Calculated properties

FeCo3Pt2 [P2/m] | PET-OMat-S (machine-learned potential) | bulk modulus 127 GPa